According to DD-r2SCANH, TbTeF (space group P213) (remark: 4f levels left out) has a calculated band gap Eg of 3.76 eV. At the HSE06 hybrid DFT level, NaTl₂ScF₆ (space group Fm-3m) shows a calculated minimum direct band gap of 5.72 eV. According to r2SCAN+U, CdNiPd₂O₆ (space group Cmmm) (temperature: 300) has a κL along c at 300 K (r2SCAN+U, phonon BTE) of 40.59 W/(m·K) and a gain in phonon thermal conductivity at 300 K with a single isotope per element (r2SCAN with a Hubbard U) of 4.0 %. At the r2SCAN meta-GGA level, Sr2Y3N4 (space group R-3m) (spin-orbit: if heavy) shows a r2SCAN electron-phonon resistivity at 300 K in the lowest-resistivity direction, including any SOC correction of 4.93 micro-ohm cm, a resistivity anisotropy ρ_max/ρ_min (r2SCAN, with any spin-orbit correction) of 360.92, a ρph(77 K) from Ziman's formula (r2SCAN, with any SOC correction) of 0.78 micro-ohm cm, a r2SCAN phonon-limited temperature coefficient of resistivity α at 300 K with any correction for spin-orbit coupling of 0.414 % per K, a Drude relaxation time at 300 K (r2SCAN, with any spin-orbit correction) of 193.6 fs and a Drude plasma energy at the r2SCAN level, with any correction for the spin-orbit interaction of 1.85 eV.